First-principles data

compound	space group	functional	result	experiment
cubic SnMn4Ti	F-43m, no. 216	r2SCAN meta-GGA	reflectance (450 nm) 57 %; reflectance (550 nm) 59 %; reflectance (633 nm) 65 %; reflectance (650 nm) 65 %	-
SrCuInTe3	P21/m	r²SCAN+rVV10	hole mass (along b) 0.21 m_e; hole mass (at 20° from the normal to the bc plane) 8.5 m_e; hole mass (at 20° from c) 34 m_e	-
triclinic C4H12N10O8	P-1, no. 2	r²SCAN+rVV10	nearest neighbours (H–O) 0.97 Å; nearest neighbours (H–N) 1.02 Å; nearest neighbours (O–N) 1.22 Å; nearest neighbours (C–N) 1.33 Å; nearest neighbours (N–N) 1.33 Å	-
orthorhombic MnMg2Se3	Imm2, no. 44	r²SCAN+rVV10	elastic constant (C11) 78.5 GPa; elastic constant (C12) 31.6 GPa; elastic constant (C13) 45.9 GPa; elastic constant (C22) 78.8 GPa; elastic constant (C23) 46.3 GPa; elastic constant (C33) 64.6 GPa	-
orthorhombic CuCs2F4	Cmce, no. 64	r2SCAN meta-GGA	calculated band gap 2.07 eV	-
monoclinic SnAg2K2S4	P2/c, no. 13	r²SCAN+rVV10	energy above hull 0.0 meV/atom; cohesive energy 3.45 eV/atom; density 4.04 g/cm³; formation energy with spin-orbit coupling -0.782 eV/atom	SnAg2K2S4 (orthorhombic): density 3.954 g/cm³ (calculated from X-ray cell)
tetragonal TiTl2I5Br	I4mm, no. 107	r²SCAN+rVV10	field gradient Vzz (Br) 12.5 ×10²¹ V/m²; field gradient's asymmetry (Br) 0.00; quadrupole coupling size (Br) 93.3 MHz; highest NQR line (Br) 46.6 MHz	-
cubic Cr3V	Fm-3m, no. 225	r2SCAN meta-GGA	permittivity at 633 nm (ε1) 24; permittivity at 633 nm (ε2) 29	-